We ran PBE0-D3(BJ) on gaseous V(iPr)Cl3 and found that its dipole moment is 2.93 D, its E<sub>HOMO</sub> is -7.48 eV, its calculated E<sub>LUMO</sub> − E<sub>HOMO</sub> is 3.73 eV, its zero-point vibrational energy is 252.2 kJ/mol, its S°_298 is 443 J/(mol K) and its harmonic IR peak position of the most intense band is 482 1/cm.
When gaseous Fe(CO)4(NCMe) (NCMe: acetonitrile) is calculated with PBE0-D3(BJ), the dipole moment is 6.94 D, the E<sub>HOMO</sub> is -6.22 eV, the calculated E<sub>LUMO</sub> − E<sub>HOMO</sub> is 5.34 eV, the zero-point vibrational energy is 215.3 kJ/mol, the S°_298 is 483 J/(mol K) and the harmonic IR peak position of the most intense band is 2072 1/cm.
When gaseous ZnCl2(AsH3) is calculated with PBE0-D3(BJ), the dipole moment is 4.87 D, the E<sub>HOMO</sub> is -8.24 eV, the calculated E<sub>LUMO</sub> − E<sub>HOMO</sub> is 6.92 eV, the zero-point vibrational energy is 68.4 kJ/mol, the S°_298 is 400 J/(mol K) and the harmonic IR peak position of the most intense band is 894 1/cm.
We ran ωB97X-D3(BJ) on gaseous WH(O)Cl3 and found that its dipole moment is 0.66 D.
We ran scalar-relativistic r2SCAN on the Li + Zn system (two neutral atoms in free space) (lowest-energy state found, μ > 0 for Zn(δ+) polarity) and found that its dipole at 0.7 Å internuclear separation is -3.71 D, its dipole at 0.8 Å internuclear separation is -3.33 D, its dipole at 0.9 Å internuclear separation is -3.04 D, its dipole at 1 Å internuclear separation is -2.87 D, its dipole at 1.1 Å internuclear separation is -2.77 D and its dipole at 1.2 Å internuclear separation is -2.69 D.
When gaseous Sn(NMe2)2 is calculated with PBE0-D3(BJ), the dipole moment is 0.32 D, the E<sub>HOMO</sub> is -5.69 eV, the calculated E<sub>LUMO</sub> − E<sub>HOMO</sub> is 4.20 eV, the zero-point vibrational energy is 427.7 kJ/mol, the S°_298 is 421 J/(mol K) and the harmonic IR peak position of the most intense band is 2965 1/cm.
When the Cl + K system (two neutral atoms in free space) (lowest-energy state found, μ > 0 for K(δ+) polarity) is calculated with scalar-relativistic r2SCAN, the dipole at 0.45 Å internuclear separation is 3.30 D, the dipole at 0.5 Å internuclear separation is 3.18 D, the dipole at 0.6 Å internuclear separation is 2.21 D, the dipole at 0.7 Å internuclear separation is 0.95 D, the dipole at 0.8 Å internuclear separation is 0.98 D and the dipole at 0.9 Å internuclear separation is 0.91 D.
When gaseous [ZnHBr]2 is calculated with PBE0-D3(BJ), the dipole moment is 0.01 D, the E<sub>HOMO</sub> is -8.18 eV, the calculated E<sub>LUMO</sub> − E<sub>HOMO</sub> is 7.35 eV, the zero-point vibrational energy is 38.3 kJ/mol, the S°_298 is 380 J/(mol K) and the harmonic IR peak position of the most intense band is 1956 1/cm.
When the Pd + Re system (two neutral atoms in free space) (lowest-energy state found, μ > 0 for Re(δ+) polarity) is calculated with scalar-relativistic r2SCAN, the dipole at 0.9 Å internuclear separation is 1.75 D, the dipole at 1 Å internuclear separation is 1.73 D, the dipole at 1.1 Å internuclear separation is 1.02 D, the dipole at 1.2 Å internuclear separation is -0.24 D, the dipole at 1.3 Å internuclear separation is -0.32 D and the dipole at 1.4 Å internuclear separation is -0.36 D.
We ran ωB97X-D3(BJ) on gaseous Cu(CH3CH(CH3)NC(CH3)NC(CH3)CH3) and found that its dipole moment is 2.29 D.
When the La + Lu system (two neutral atoms in free space) (lowest-energy state found, μ > 0 for Lu(δ+) polarity) is calculated with scalar-relativistic r2SCAN, the dipole at 0.4 Å internuclear separation is -0.30 D, the dipole at 0.45 Å internuclear separation is 5.45 D, the dipole at 0.5 Å internuclear separation is 1.20 D, the dipole at 0.6 Å internuclear separation is -3.28 D, the dipole at 0.7 Å internuclear separation is -4.29 D and the dipole at 0.8 Å internuclear separation is -6.43 D.
We ran ωB97M-V without VV10//ωB97X-D3(BJ) on gaseous BH(OH) (name: hydrido(hydroxo)boron) and found that its dipole moment is 1.36 D.
We ran PBE0-D3(BJ) on gaseous Si(OMe)3(StBu) and found that its dipole moment is 0.85 D, its E<sub>HOMO</sub> is -6.87 eV, its calculated E<sub>LUMO</sub> − E<sub>HOMO</sub> is 6.68 eV, its zero-point vibrational energy is 665.1 kJ/mol, its S°_298 is 562 J/(mol K) and its harmonic IR peak position of the most intense band is 1137 1/cm.
When the K + Ge system (two neutral atoms in free space) (lowest-energy state found, μ > 0 for Ge(δ+) polarity) is calculated with scalar-relativistic r2SCAN, the dipole at 1.1 Å internuclear separation is -5.63 D, the dipole at 1.2 Å internuclear separation is -5.85 D, the dipole at 1.3 Å internuclear separation is -6.02 D, the dipole at 1.4 Å internuclear separation is -6.16 D, the dipole at 1.5 Å internuclear separation is -6.26 D and the dipole at 1.6 Å internuclear separation is -6.34 D.
When gaseous (CH2SiH3)2 (name: 1,4-disilabutane) is calculated with ωB97M-V without VV10//ωB97X-D3(BJ), the dipole moment is 0.00 D and the rotationally averaged electronic polarisability in the static limit is 12.4 Å³.
When gaseous In(SiH2CH3)(CH3)2 is calculated with ωB97X-D3(BJ), the dipole moment is 0.75 D.
We ran scalar-relativistic r2SCAN on the Ca + Ag system (two neutral atoms in free space) (lowest-energy state found, μ > 0 for Ag(δ+) polarity) and found that its dipole at 0.6 Å internuclear separation is -3.69 D, its dipole at 0.7 Å internuclear separation is -2.17 D, its dipole at 0.8 Å internuclear separation is -2.25 D, its dipole at 0.9 Å internuclear separation is -3.00 D, its dipole at 1 Å internuclear separation is -3.93 D and its dipole at 1.1 Å internuclear separation is -4.75 D.
When gaseous [Ga(NEtMe)3]2 is calculated with PBE0-D3(BJ), the dipole moment is 0.36 D, the E<sub>HOMO</sub> is -5.48 eV, the calculated E<sub>LUMO</sub> − E<sub>HOMO</sub> is 5.20 eV, the zero-point vibrational energy is 1749.7 kJ/mol, the S°_298 is 925 J/(mol K) and the harmonic IR peak position of the most intense band is 2956 1/cm.
We ran ωB97M-V without VV10//ωB97X-D3(BJ) on gaseous PdCl (name: palladium monochloride) and found that its dipole moment is 5.18 D.
When gaseous TaF4(OtBu) (name: (tert-butoxo)tetrafluorotantalum) is calculated with ωB97M-V without VV10//ωB97X-D3(BJ), the dipole moment is 4.65 D.
We ran rev-vdW-DF2 on gaseous C16H48SSi8 (SMILES C[Si](C)(C)[Si]1([Si](C)(C)C)S[Si]([Si](C)(C)C)([Si](C)(C)C)[Si](C)(C)[Si]1(C)C) (from the crystal with space group P2/c, 2 formula units per primitive cell) and found that its dipole moment is 1.73 D, its mean distance between bonded silicon and sulfur atoms is 2.198 Å, its mean distance between bonded silicon and carbon atoms is 1.892 Å and its mean Si-Si bond length is 2.360 Å.
When the Hf + Pt system (two neutral atoms in free space) (lowest-energy state found, μ > 0 for Pt(δ+) polarity) is calculated with scalar-relativistic r2SCAN, the dipole at 0.45 Å internuclear separation is -1.44 D, the dipole at 0.5 Å internuclear separation is -2.02 D, the dipole at 0.6 Å internuclear separation is -2.00 D, the dipole at 0.7 Å internuclear separation is 0.93 D, the dipole at 0.8 Å internuclear separation is -4.21 D and the dipole at 0.9 Å internuclear separation is -4.48 D.
When the Rb + Re system (two neutral atoms in free space) (lowest-energy state found, μ > 0 for Re(δ+) polarity) is calculated with scalar-relativistic r2SCAN, the dipole at 0.8 Å internuclear separation is -1.24 D, the dipole at 0.9 Å internuclear separation is -0.49 D, the dipole at 1 Å internuclear separation is -0.86 D, the dipole at 1.1 Å internuclear separation is -0.51 D, the dipole at 1.2 Å internuclear separation is -0.29 D and the dipole at 1.3 Å internuclear separation is -0.34 D.
We ran PBE0-D3(BJ) on gaseous SeMeF and found that its dipole moment is 2.47 D, its E<sub>HOMO</sub> is -6.56 eV, its calculated E<sub>LUMO</sub> − E<sub>HOMO</sub> is 4.91 eV, its zero-point vibrational energy is 102.1 kJ/mol, its S°_298 is 292 J/(mol K) and its harmonic IR peak position of the most intense band is 666 1/cm.